First-principles data

Pr<sub>2</sub>Pd<sub>2</sub>In in P4/mbm, No. 127 by r2SCAN -> mean Bader basin volume (Pr) 21.1 Å³, mean Bader basin volume (Pd) 24.9 Å³, mean Bader basin volume (In) 29.0 Å³
Ca<sub>3</sub>In<sub>12</sub>Ga in P4/mmm, No. 123 by r2SCAN -> mean Bader basin volume (Ca) 14.6 Å³, mean Bader basin volume (In) 28.3 Å³, mean Bader basin volume (Ga) 22.4 Å³